DFT results

am-InGaZnO<sub>4</sub>, 16 O atoms (those within 4 Å of the defect) at an O vacancy holding two H (charge 0; as two H on metals; the missing O was bonded to 2 Ga and 1 Zn; nearest metals Ga at 1.9 Å, Zn at 2.1 Å, Ga at 2.5 Å, Ga at 3.1 Å and Zn at 3.4 Å) by DFT-r2SCAN (remark: not checked against measurements; a learned potential made the glass) → average initial-state O 1s BE shift vs. the same atoms in the defect-free cell 0.03 eV